{"compound": "α-cristobalite SiO₂(101) with a surface Cl concentration of 4.9 × 10¹⁴ atoms/cm²", "system": "etch step (*O)3SiCl + HF(g) + NH3(g) → (*O)3SiF + HCl(g) + NH3(g) (HF replacing Cl, with NH3 as the proton's relay), lateral cell size: 1.63 nm²", "method": "r²SCAN+rVV10", "remark": "this method missed its lab check on barriers", "barrier height ΔE‡ above the adsorbed pre-reaction complex [eV]": 0.27, "transition-state energy minus the sum of the isolated reactant energies [eV]": -0.81, "ΔE_overall (maximum of later-state minus earlier-state energy, incl. desorption) [eV]": 0.87}
{"compound": "Si(111), with one H on each top Si atom", "system": "etch step (*Si)GeHF2 → *SiH + GeF2(g) (GeF2 leaving), 1.15 nm² cell", "method": "RPBE//r²SCAN+rVV10", "remark": "r2SCAN+rVV10 missed its lab check on barriers", "E_act [eV]": 1.73, "reverse barrier from the adsorbed products [eV]": 1.53}